Calculated properties

rev-vdW-DF2 gives SiClN(CH<sub>3</sub>)<sub>2</sub> adspecies on the Si termination of TaSi<sub>2</sub>(10-12) (remark: this method missed its lab check) a formation energy (against CH4(g), NH3(g), SiH4(g), HCl(g) and H2(g)) of -0.78 eV.

LAK on r2SCAN geometries gives an O atom (neighbours In at 2.10 Å (which has 5 O), In at 2.13 Å (5 O), In at 2.18 Å (6 O); 2.51 Å from the defect) at interstitial H (charge -1; as H on metal; nearest metals Zn at 1.7 Å, Zn at 1.7 Å, Ga at 2.2 Å, In at 2.8 Å and In at 3.0 Å) in amorphous InGaZnO<sub>4</sub> (remark: such values missed their lab check; a learned potential made the glass; usually not the lowest form at this charge; the sign means little, as η is near 1) a quadrupole coupling C_Q of ¹⁷O of -5.28 MHz and a field-gradient asymmetry η of 0.94.

transition-state theory on HSE06-D3(BJ)//r2SCAN+rVV10 predicts that the reaction O-H* + Hf(MeCp)2Me(OMe) → O-Hf(MeCp)2(OMe)* + CH4 (Hf(MeCp)2Me(OMe) = methoxo(methyl)bis(methylcyclopentadienyl)hafnium) at a full inhibitor layer of (dimethylamino)trimethylsilane (bound by SiMe3(NMe2) + H* → SiC3H9* + C2H7N; 2.5 per nm²) on amorphous HfO2 with 6.7 OH per nm² (1.19 nm² cell, gas at 10 Pa) (remark: not checked against measurements; a spectator ligand has slipped on or left its metal; a surface atom is drawn up, over an unknown barrier; one patch of a glass that a learned potential made; with estimated vibrations) has a log10 of the net rate per site in s⁻¹, ignoring competing reactions (150 °C) of -25.9, a log10 of the net rate per site in s⁻¹, ignoring competing reactions (250 °C) of -21.8 and a log10 of the net rate per site in s⁻¹, ignoring competing reactions (350 °C) of -19.1.

ωB97M-V//ωB97X-D3(BJ) predicts that gaseous ReF6 (name: rhenium hexafluoride) (remark: not checked against measurements) has a vertical ionization energy of 11.55 eV, an adiabatic ionization energy of 11.23 eV, a vertical electron affinity of 4.09 eV, an adiabatic electron affinity of 4.49 eV and an anion vertical detachment energy of 5.04 eV.

ωB97M-V/SMD//B3LYP-D4 gives the cleavage of the Si-N bond in SiH<sub>3</sub>-NHSiH<sub>3</sub> (a model cluster for hydrogen-rich silicon nitride or polysilazane) by aqueous HF (3 further explicit waters, etchant at 1 mol/L, associative path) (remark: this method missed its lab check; ωB97M-V's Si-N barriers are far below those from measured etch rates) a Gibbs energy barrier at 25 °C (largest rise from the reactants or any minimum reached first) of 58.2 kJ/mol, a log10 of the Eyring rate per bond in s⁻¹ (25 °C, 1 mol/L of etchant) of 2.6 and a log10 of the second-order Eyring rate constant per bond in L mol⁻¹ s⁻¹ (25 °C, dilute limit) of 2.6.

rev-vdW-DF2 gives the reaction 3 Mo(PF3)6(g) + 2 SiH2Cl2(g) → Mo3Si(s) + SiCl4(g) + 18 PF3(g) + 2 H2(g) (remark: this method missed its lab check, putting depositions too far uphill) an electronic reaction energy of 7.75 eV, a reaction free energy with each gas at 1 bar (200 °C) of -5.80 eV, a reaction free energy with each gas at 1 bar (300 °C) of -8.33 eV and a reaction free energy with each gas at 1 bar (400 °C) of -10.82 eV.

HSE06 (relaxed in HSE06) predicts that Cl_O in amorphous In-Ga-Zn-O (In:Ga:Zn = 3:1:1) (at an O site originally bonded to In at 2.10 Å, In at 2.18 Å, In at 2.23 Å, In at 2.40 Å, Fermi level at the conduction band minimum, against ½Cl2 and ½O2) (remark: a learned potential made the glass; not checked against measurements; one site in one model) has a formation energy (charge +1) of 1.16 eV.

PBEsol gives Be on Al's site in Al in Fm-3m (remark: this method missed its lab check) an isotropic principal value of the elastic dipole (positive if it expands the crystal) of -3.8 eV.

HSE06 gives the complex formed by arsenic substituting for silicon and the hydrogen interstitial (As<sub>Si</sub>–H<sub>i</sub>) in 4H-SiC (4H polytype, charge +1, spin 1/2, on the quasi-cubic site of Si, about Cs symmetry) (remark: this charge is never the stable one) a net spin on all the As atoms of 0.38 electrons, a net spin on all the C atoms of 0.35 electrons, a net spin on all the H atoms of 0.12 electrons and a net spin on all the Si atoms of 0.15 electrons.

a mean-field microkinetic model on optB88-vdW//rev-vdW-DF2 (worse than guessing on published processes) gives the thermal ALD process for WSi2 with WBr5 as the first precursor and SiH3Cl as the second reactant on Si-terminated tetragonal WSi2(112) (doses: 10 Pa for 2 s then 100 Pa for 10 s, with 5 s purges) (remark: this model missed its lab check; growth from the precursor alone may be false; some by-products' volatility is assumed; saturation is unsure, as dense layers rebuild the surface; no growth of WSi2; that may be false, as this functional puts deposition too far uphill; the outcome rests on a by-product's vapour pressure, which is very unsure) a net Si growth per cycle (200 °C) of 0.00 atoms/nm² and a net W growth per cycle (200 °C) of 0.00 atoms/nm².

optB88-vdW on rev-vdW-DF2 geometries gives an ordered monolayer of the sulfonic acid C12H26O3S (R-SO3H → RSO3* + ½ H2, R = dodecyl) on Co(0001) (clean surface) (3.81 molecules per nm², 1 per cell) (remark: this kind of calculation missed its lab check; such changes were mostly too negative; noisy by about 0.05 eV) a change in work function on coating of -0.47 eV.

transition-state theory on RPBE//r2SCAN+rVV10 gives the reaction PH3(g) → PH2* + H* (dissociative adsorption; PH2 goes to the Si atom and H to the As atom) at the two atoms of one dimer (bare Si and bare As) on clean Si(001)-(2×1) surface (2.36 nm² cell) (remark: r2SCAN+rVV10 missed its lab check on barriers; a higher saddle may lie on the way) a log10 of the rate of crossing the barrier in s⁻¹ (from the gas at 1 Torr, per free site, 400 °C) of -1.6, a log10 of the rate of crossing the barrier in s⁻¹ (from the gas at 1 Torr, per free site, 600 °C) of -0.6, a log10 of the rate of crossing the barrier in s⁻¹ (from the gas at 1 Torr, per free site, 800 °C) of 0.0 and a log10 of the rate of crossing the barrier in s⁻¹ (from the gas at 1 Torr, per free site, 1000 °C) of 0.5.

r2SCAN predicts that an O atom (bonded to 4 In; 2.85 Å from the defect) at an O vacancy (charge +2; the missing O was bonded to 4 In; nearest metals In at 2.3 Å, In at 2.3 Å, In at 2.5 Å, In at 3.0 Å and In at 3.2 Å) in non-crystalline In-Ga oxide of metal composition In:Ga = 3:1 (remark: not checked against measurements; a learned potential made the glass; includes a lasting rearrangement of the glass; without the cell's charged background, about 0.2 eV higher per unit of positive charge; with the core hole its sign may differ) has an initial-state O 1s binding-energy shift (relative to its element's mean in the defect-free film) of 0.46 eV and an initial-state O 1s binding-energy shift (relative to the same atom without the defect) of 0.58 eV.

harmonic transition-state theory on rev-vdW-DF2 gives SiFI3* -> SiFI2* + I* on δ-Ni2Si(100) with Ni termination, in the b < a < c setting (remark: this method missed its lab check on barriers) a log10 of the forward rate constant in s⁻¹ (200 °C) of 12.0, a log10 of the forward rate constant in s⁻¹ (300 °C) of 12.3, a log10 of the forward rate constant in s⁻¹ (400 °C) of 12.4, a log10 of the backward rate constant in s⁻¹ (300 °C, per site at unit coverages) of -6.4 and a log10 of the reaction probability per collision from the gas (300 °C) of 0.0.

ωB97M-V//r2SCAN+rVV10 predicts that HCl adsorbed on Ge(100)-(2×1), with one H on each dimer atom (coverage 0.78 per nm², intact) (remark: not checked against measurements) has an adsorption energy (negative if bound) of -0.22 eV.

r2SCAN predicts that the recoil ejection of H from the surface of Si(111), with one CH3 on each top Si atom (kick along the outward normal to the H atom, which has 1 H-C bond to the surface and is outermost, 1.15 nm² cell at 0 K) has a length of its H-C bond to the surface (before the kick) of 1.09 Å, a Bader charge of the kicked H (before the kick) of 0.02 e and a mean Bader charge of the C bonded to it (before the kick) of -0.71 e.